Al₃CoZr in Pnma by DFT-r2SCAN -> absorptive part ε2 of the interband dielectric function averaged from 800 to 2500 nm 28
SnZn₆Y₁₂ in Im-3 by DFT-r2SCAN -> real part of the dielectric function at 633 nm -3.4, Im(ε) at 633 nm 21
Hf2PtN in Cmcm by DFT-r2SCAN -> mean atoms-in-molecules (AIM) charge on Hf 1.75 e, mean atoms-in-molecules (AIM) charge on Pt -1.50 e, mean atoms-in-molecules (AIM) charge on N -2.00 e
GaY₃Te₂ in Immm by r2SCAN+rVV10 -> n(Te 5s) per atom summed over filled states 1.6, occupied Te 5s band center relative to the Fermi level -12.31 eV, n(Te 5p) per atom summed over filled states 4.5, occupied Te 5p band center relative to the Fermi level -3.95 eV